According to HSE06, the monoclinic SrPt₂As₂ (010) surface (P2₁/c) (d_slab = 6.7 Å) has a calculated band gap of 0.00 eV. Experiment gives bulk SrPt2As2 (CaBe2Ge2 type, P4/nmm) a band gap of 0 eV (a metal, no gap).
According to PBEsol, monoclinic PtCuAl₄ (C2/m) (remark: without LO-TO splitting) has a highest-frequency Γ mode without LO–TO splitting of 320 cm-1.